DFT results

Compound	Symmetry	System	Method	Remark	ΔE$_{sub}$ [eV]
Ga$_{2}$AlB$_{2}$P$_{5}$	Cm, no. 8	Ga-site Sn (site 2 of 2), sublattice concentration 1/10	LDA	doubtful: it includes the strain energy of another functional's geometry	1.9
Co$_{2}$Hf$_{3}$Ge$_{4}$	C2/m, no. 12	Ge-site Ga (3-fold site), sublattice concentration 1/16	PET-OMat-S (machine-learned potential)	-	0.2
Ti$_{3}$TaMo$_{8}$	Immm, no. 71	Mo-site Pb (next to 9 Mo, 2 Ta and 3 Ti), sublattice concentration 1/24	HSE06	-	1.9
corundum-type In2O3	R-3c	Au substituting for In, 1 in 12	r2SCAN	-	5.8
Cu3AsS4	Pmn21	In substituting for Cu (site 2 of 2), 1 in 12	SOGGA	doubtful: it includes the strain energy of another functional's geometry	0.5
CaZrCu$_{2}$	P4/mmm, no. 123	Zr-site Ti, sublattice concentration 1/8	SevenNet-l3i5 (machine-learned potential)	-	0.2
Pt$_{3}$Ge$_{2}$	Cmcm, no. 63	Ge-site Sc (7-fold site), sublattice concentration 1/12	HSE06	-	-1.2
hafnium disilicide	C2/c, no. 15	Si-site Pd (next to 4 Hf and 4 Si), sublattice concentration 1/20	LAK	doubtful: it includes the strain energy of another functional's geometry	-0.4
Mn$_{2}$Au$_{3}$Al	P4mm, no. 99	Au-site Ag (next to 4 Al, 1 Au and 5 Mn), sublattice concentration 1/12	r²SCAN+rVV10	doubtful: it includes the strain energy of another functional's geometry	0.8
LaGa$_{2}$Si$_{2}$	P$\bar{3}$m1, no. 164	Si-site Sb, sublattice concentration 1/18	vdW-DF3-opt2	doubtful: it includes the strain energy of another functional's geometry	-0.1
D03 Fe$_{3}$Ge	-	Fe-site Cd (next to 8 Fe), sublattice concentration 1/24	r2SCAN	doubtful: it includes the strain energy of another functional's geometry	2.6
MnP-type palladium monosilicide	-	Pd-site Zn, sublattice concentration 1/16	HSE06	-	2.4
L10 titanium aluminide	-	Ti-site Ag, sublattice concentration 1/16	r2SCAN	-	1.1
Ti2CO	I41/amd	P substituting for C, 1 in 8	OFR2	doubtful: it includes the strain energy of another functional's geometry	2.1
NbSi2C3	Cm	B substituting for C (next to 2 Nb and 2 Si), 1 in 15	LDA	doubtful: it includes the strain energy of another functional's geometry	0.6
Ga$_{4}$As$_{3}$Sb	Cm, no. 8	Sb-site Bi (site 2 of 2), sublattice concentration 1/6	PBEsol	-	0.5
Ni$_{3}$Bi$_{2}$Se$_{2}$	I2$_{1}$3, no. 199	Se-site P, sublattice concentration 1/8	r²SCAN+SOC	doubtful: it includes the strain energy of another functional's geometry	0.5
Sr$_{9}$In$_{3}$O$_{2}$	P$\bar{3}$, no. 147	In-site Pb (site 1 of 2), sublattice concentration 1/9	WC	doubtful: it includes the strain energy of another functional's geometry	-0.8
double perovskite strontium aluminum tantalate	-	Ta-site Cu, sublattice concentration 1/4	HSE06	-	13.9
Nb$_{4}$AsP$_{3}$	Cm, no. 8	As-site Te (site 1 of 2), sublattice concentration 1/4	HSE06	doubtful: it includes the strain energy of another functional's geometry	1.5
LaAgCdP$_{2}$	P3m1, no. 156	Ag-site Co, sublattice concentration 1/9	PBEsol	-	0.7
HfNb$_{2}$Mo	P4/mmm, no. 123	Nb-site Cr, sublattice concentration 1/16	r²SCAN+rVV10	-	0.9
fluorite-type PtSn$_{2}$	-	Pt-site Ni, sublattice concentration 1/8	BEEF-vdW	-	0.8
Cs$_{2}$PoAt$_{6}$	Fm$\bar{3}$m, no. 225	Po-site Te, sublattice concentration 1/4	r²SCAN+D3(BJ)	doubtful: it includes the strain energy of another functional's geometry	0.5
LN-type zinc metastannate	-	Zn-site Bi, sublattice concentration 1/8	HSE06	-	3.6
L12 AuCu3	Pm-3m	Fe substituting for Cu, 1 in 24	HSE06	-	0.4
La$_{2}$AgF$_{8}$	C2/m, no. 12	La-site Ba, sublattice concentration 1/6	r²SCAN+SOC	doubtful: it includes the strain energy of another functional's geometry	4.0
Ba$_{2}$Ca$_{2}$PBiO	I4mm, no. 107	Ba-site Sr (6-fold site), sublattice concentration 1/10	HSE06	-	0.0
YSc4In3N8	Pm	O substituting for N (site 5 of 8), 1 in 16	r2SCAN	-	-2.3
Co3NiSi8	P4/mmm	Al substituting for Co (site 1 of 2), 1 in 12	HSE06	-	2.6
NbVSb$_{4}$	Cm, no. 8	Nb-site Ta, sublattice concentration 1/6	rev-vdW-DF2	doubtful: it includes the strain energy of another functional's geometry	0.4
RhZnSb	F-43m	Bi substituting for Sb, 1 in 8	r²SCAN+rVV10+SOC	-	0.8